antiperovskite Li3OF [Pm-3m]
functional: SevenNet-0 (machine-learned potential)
volume: 10 Å³/atom

FeCo$_{2}$Pt [P2/m, #10], sheared by +1.12% between the [010] and [100] axes
functional: EAM (force field)
energy relative to the unstrained cell: 0.328 meV/atom
shear stress: 0.778 GPa

antifluorite Li2Te [Fm-3m]
functional: TASK
calculated smallest direct gap: 5.372 eV

Mg$_{2}$ZnO$_{3}$ [P-6m2, #187]
functional: DFT-r2SCAN
density: 4.041 g/cm³
mean distance to the nearest neighbour: 2.007 Å
lattice constant a: 3.475 Å
lattice constant c: 12.73 Å

Al$_{3}$PAsSb [Cm, #8]
functional: PBE+D4
bulk modulus: 70 GPa

Zn$_{3}$S$_{2}$Se [P3m1, #156]
functional: DFT-r2SCAN
remark: doubtful: it includes the strain energy of another functional's geometry
formation energy: -0.9 eV/atom

Sc$_{3}$Ti$_{2}$N$_{3}$O$_{4}$ [I-4m2, #119]
functional: DFT-r2SCAN
hole mass (harmonic mean over directions): 0.421 m_e

In$_{2}$GeSiO$_{7}$ [Cm, #8], biaxially strained by +1% in the (010) plane
functional: DFT-PBEsol
longest distance from O to its first shell of neighbours: 1.762 Å
strain normal to the (010) plane: -1.158 %

LaNi$_{3}$B$_{4}$O$_{12}$ [R32, #155]
functional: DFT-PBEsol
density: 4.784 g/cm³
mean distance to the nearest neighbour: 1.506 Å
lattice constant a: 9.422 Å
lattice constant c: 7.452 Å
mean distance from the Ni site to its 6 nearest neighbours: 1.946 Å

PrCo4In8 [I4/mmm]
functional: DFT-PBE
volume: 19 Å³/atom

baddeleyite-type hafnium oxide, at a pressure of 3 GPa
functional: DFT-PBEsol
remark: doubtful
hole mass (harmonic mean over directions): 3.076 m_e

Pd$_{2}$TeSe$_{3}$ [Pc, #7], biaxially strained by -4.5% in the (001) plane
functional: optB88-vdW
density of states within about 0.4 eV of the Fermi level: 0.390 states/eV per atom